Calculated properties

According to PET-MAD-S 1.6 (machine-learned potential), Ga₅P₂AsSb₂ in I4̄m2 has an average volume per atom of 24.0 Å³/atom.